U₃PbCs₄S₁₂ in Im-3m; r2SCAN+rVV10; ΔE(VB1–VB2): 0.00 eV
UCaKBr₆ in P-31c; r2SCAN+U; me*: 8.60 m0
Al₁₄GaZn in Amm2; DFT-r2SCAN; atomic volume: 16 A^3/atom
VNi9Ge2 in P4/mmm; DFT-r2SCAN; mean V Bader volume: 9.0 Å³; mean Ni Bader volume: 10.9 Å³; mean Ge Bader volume: 12.5 Å³